First-principles data

We ran harmonic transition-state theory on RPBE//rev-vdW-DF2 on the reaction cyclo[CH(O)CH2CH2CHCHCH2CH2CH]* → cod* + O* on Ir(100) (cod: 1,5-cyclooctadiene) and found that its 200 °C forward rate constant, log10(k/s⁻¹) is 6.6, its 300 °C forward rate constant, log10(k/s⁻¹) is 7.8, its 400 °C forward rate constant, log10(k/s⁻¹) is 8.6 and its 300 °C reverse rate constant per site at unit coverages, log10(k/s⁻¹) is 0.6.